Computed values

hydroxylated wurtzite ZnO(0001), with 5.6 bridging OH per nm², C atom (in C2H6GaO; bonded to 2 H, C and Ga) of the adsorbed product of the step O-GaEt2* + H2O → O-GaEt(OH)* + C2H6 (earlier: GaEt3 binds at O-H and loses Et as C2H6), coverage 0.92 per nm² / PBEsol ΔSCF on r2SCAN+rVV10 geometries (remark: its lab check passed, but had no case like this; the slab has an unscreened polarization field; the slab's own field lowers the top's lines by roughly 0.2 eV against the substrate's; the product may have lower forms) / C 1s binding energy (referenced to the vacuum level of the adsorbate-free surface, calibrated to one measured line) 287.69 eV
bare Ir(111) slab, C atom (bonded to 3 H and Al, and to Ir of the surface) of intact adsorbed AlMe2(OiPr), coverage 0.98 × 10¹⁴ cm⁻² / RPBE ΔSCF on r2SCAN+rVV10 geometries (remark: its lab check passed, but had no case like this; partly dissociated, with a bond stretched by over 18%) / C 1s core-electron binding energy (CEBE) from E_F on a scale anchored to one measured line 283.69 eV
bare W(110) slab, C atom (in C4H9S; bonded to 3 H and C) of reacted BuSH (split into C4H9S (on W) and H (on W)), coverage 0.88 × 10¹⁴ cm⁻² / r2SCAN ΔSCF on r2SCAN+rVV10 geometries (remark: its lab check passed, but had no case like this; other products may be lower) / C 1s core-electron binding energy (CEBE) from E_F on a scale anchored to one measured line 284.78 eV
amorphous HfO2 with 6.7 OH per nm², C atom (bonded to O and 2 C; one of 2 alike) of intact adsorbed acetylacetone (enol), coverage 0.84 per nm² / PBEsol ΔSCF on r2SCAN+rVV10 geometries (remark: its lab check passed, but had no case like this; one small patch, and a learned potential made the glass; less sure, as electrons probably drifted into a level that the hole pulls down) / C 1s binding energy (referenced to the vacuum level of the adsorbate-free surface, calibrated to one measured line) 292.12 eV
pristine p(2×2)-reconstructed Si(100) with buckled dimers, C atom (bonded to 3 H and N; one of 4 alike) of intact adsorbed SiH2(NMe2)2, coverage 0.85 × 10¹⁴ cm⁻² / HSE06 ΔSCF on r2SCAN+rVV10 geometries (remark: its lab check passed, but had no case like this; partly dissociated, with a bond stretched by over 18%) / C 1s binding energy (referenced to the vacuum level of the adsorbate-free surface, calibrated to one measured line) 291.13 eV
Ru(0001), with a full layer of H in fcc hollows, C atom (in C5H9N2, which has no bond to the surface; bonded to H and 2 N) of reacted 1,3-dimethylimidazol-2-ylidene (turned into C5H9N2 (with H from the slab, with no bond to the surface)), coverage 0.99 per nm² / RPBE ΔSCF on r2SCAN+rVV10 geometries (remark: its lab check passed, but had no case like this; other products may be lower; a charge-transfer final state, so the main line may lie higher) / C 1s core-electron binding energy (CEBE) from E_F on a scale anchored to one measured line 286.81 eV
gaseous benzaldehyde, C atom (bonded to H, O and C), gas phase, single molecule / r2SCAN ΔSCF on r2SCAN+rVV10 geometries / E_B(C 1s) (E_vac = 0, calibrated to one experimental line) 293.03 eV / XPS chemical shift of C 1s vs. C bonded to 4 H in CH4(g) 2.19 eV / C 1s BE shift, initial-state part (reference: C bonded to 4 H in gas-phase CH4) 3.05 eV / final-state contribution to the C 1s core-level shift relative to C bonded to 4 H in gas-phase CH4 -0.86 eV
Mo(110) with half a monolayer of O adsorbed at three-fold hollows in a (2×1) pattern, C atom (in CH3; bonded to 3 H, and to 3 Mo of the surface) of reacted AlMe3 (split into C2H6Al (on O) and CH3 (on Mo)), coverage 0.89 × 10¹⁴ cm⁻² / RPBE ΔSCF on r2SCAN+rVV10 geometries (remark: its lab check passed, but had no case like this; other products may be lower) / C 1s core-electron binding energy (CEBE) from E_F on a scale anchored to one measured line 283.80 eV